Calculated properties

formula & space group & system & method & result \\
\hline
Ce2SnAt2 & R-3m & - & r²SCAN+rVV10 shifted to the HSE06 gap & double refraction for 589 nm light 0.890; direct absorption onset at α = 1 μm⁻¹ 0.58 eV \\
intermetallic MnAuZn3 & Cmcm & - & r²SCAN + spin-orbit coupling & μ_orb of Mn (spins ∥ c) 0.004 μB; orbital moment of Mn with magnetisation in the [1 −0.23 0] direction -0.004 μB \\
intermetallic ZrMnGa & Imma & - & r²SCAN & Weiss temperature θW -1010 K \\
Lu5Ru2O12 & C2/m & - & HSE06 & calculated smallest direct band-gap energy Eg,dir 1.47 eV \\
Cu2CdSiSe3S & Cm & In on the Cd site & HSE06 & (+1/0) defect level above the top of the valence band 1.44 eV; (+1/0) defect level below the bottom of the conduction band 0.24 eV; (0/-1) defect level above the top of the valence band 1.44 eV; (0/-1) defect level below the bottom of the conduction band 0.23 eV \\
HoAu2Si2 (holmium gold silicide) & I4/mmm & - & r²SCAN & zz component of the Au electric-field-gradient tensor in its principal axis system -12.1 ×10²¹ V/m²; Au quadrupolar asymmetry parameter ηQ 0.00; Au NQCC (absolute value) 160 MHz; highest pure quadrupole resonance frequency of gold 80.2 MHz; zz component of the Si electric-field-gradient tensor in its principal axis system -0.21 ×10²¹ V/m² \\
Li4MgPt2Al & P-4m2 & - & r²SCAN & zz component of the Pt electric-field-gradient tensor in its principal axis system 6.66 ×10²¹ V/m²; Pt quadrupolar asymmetry parameter ηQ 0.73 \\
VAgAu2 & P4/mmm & 197Au Mössbauer spectrum & r²SCAN & quadrupole splitting (QS) at the Au site -0.22 mm/s; zz component of the Au electric-field-gradient tensor in its principal axis system -2.12 ×10²¹ V/m²; Au quadrupolar asymmetry parameter ηQ 0.00 \\